Within transition-state theory on rev-vdW-DF2//r²SCAN+rVV10, the reaction O-H* + (O)2HfCl2* → (O)3HfCl* + HCl (later ligand exchange; following O-H* + HfCl4 → O-HfCl3* + HCl and then O-H* + O-HfCl3* → (O)2HfCl2* + HCl; the grafted Hf is bonded to three O of the surface; one surface proton has also moved) on hydroxylated monoclinic HfO2(001) with 7.6×10¹⁴ cm⁻² bridging OH groups (periodic surface cell, 1.06 nm²) (remark: r2SCAN+rVV10 missed its lab check on barriers; may be largely strain; the products lie above the transition state; the saddle may be that of another motion) is found to have a log10(k/s⁻¹) at 100 °C of -2.5, a log10(k/s⁻¹) at 200 °C of 1.0, a log10(k/s⁻¹) at 300 °C of 3.3 and a log10(k/s⁻¹) at 400 °C of 4.9.